DFT results

MACE-MPA-0 (machine-learned potential) gives Se substituting for N (5-fold site) in Ta4N5 [I4/m] (1 in 20) a substitution energy of 2.93 eV.